Calculated properties

Crystal  Symmetry  System  Theory  Remark  Result
o-hafnium oxide  Pca21, orthorhombic  zirconium–yttrium defect pair (Zr_Hf–Y_Hf), charge +1, spin 1, about C1 symmetry, nucleus: Hf with 7 O at 2.05 to 2.21 Å, 4.2 Å from the atom with the most spin  HSE06 hybrid DFT  the electron may be partly the host's own  net spin within the atom's Voronoi cell -0.019 electrons; net s-electron spin within the atom's projector augmented-wave sphere -0.001 electrons; p-orbital spin population in the atom's PAW sphere -0.001 electrons; d-orbital spin population in the atom's PAW sphere -0.019 electrons
wurtzite AlN  P63mc  Zr on Al's site next to Zr on Al's site, charge -1, spin 1/2, about Cs symmetry, nucleus: Zr with 5 N at 2.11 to 2.62 Å, part of the defect and with the most spin  DD-PBE0 on HSE06 geometries  -  net spin within the atom's Voronoi cell 0.351 electrons
gallium arsenide  -  tungsten interstitial defect (W_i), charge +2, spin 1, about C3v symmetry, nucleus: Ga with 4 As at 2.44 to 2.50 Å, 4.69 Å from the atom with the most spin, mean of 3 alike  DD-PBE0 on HSE06 geometries  -  net spin within the atom's Voronoi cell 0.001 electrons
silicon  -  selenium–gold defect pair (Se_Si–Au_Si), charge +1, spin 1, about C3v symmetry, nucleus: Si with 4 Si at 2.35 to 2.36 Å, 5.92 Å from the atom with the most spin, mean of 6 alike  DD-PBE0 on HSE06 geometries  the ground state is unsure  net spin within the atom's Voronoi cell 0.035 electrons
cubic yttrium oxide  -  copper on the yttrium site (Cu_Y), charge 0, spin 1, on the Y site with 6 O at a mean 2.28 Å, about S6 symmetry, nucleus: Y with 6 O at 2.25 to 2.32 Å, 3.44 Å from the atom with the most spin, mean of 6 alike  HSE06 hybrid DFT  -  net spin within the atom's Voronoi cell -0.002 electrons; net s-electron spin within the atom's projector augmented-wave sphere -0.001 electrons; d-orbital spin population in the atom's PAW sphere -0.003 electrons
bixbyite indium oxide  Ia-3, cubic  gallium–aluminum defect pair (Ga_In–Al_In), charge +1, spin 1/2, on the In site with 6 O at a mean 2.18 Å and the In site with 6 O at a mean 2.19 Å, about C1 symmetry, nucleus: Ga with 5 O at 1.91 to 2.06 Å, part of the defect, 2.71 Å from the atom with the most spin  DD-PBE0 on HSE06 geometries  -  net spin within the atom's Voronoi cell -0.007 electrons
zincblende Si0.5Ge0.5  -  gold on the silicon site (Au_Si), an ordered alloy, charge +1, spin 1, about C1 symmetry, nucleus: Ge with 3 Si at 2.38 to 2.42 Å and 1 Au at 2.50 Å, 2.5 Å from the atom with the most spin  DD-PBE0 on HSE06 geometries  the ground state is unsure  net spin within the atom's Voronoi cell 0.162 electrons
beta-Ga2O3  C2/m  Os on Ga's site, charge +2, spin 3/2, on the Ga site with 6 O at a mean 2.00 Å, about Cs symmetry, nucleus: Ga with 6 O at 1.90 to 2.19 Å, 3.14 Å from the atom with the most spin, mean of 2 alike  HSE06 hybrid DFT  -  net spin within the atom's Voronoi cell 0.010 electrons; net s-electron spin within the atom's projector augmented-wave sphere 0.005 electrons; p-orbital spin population in the atom's PAW sphere 0.005 electrons; d-orbital spin population in the atom's PAW sphere 0.002 electrons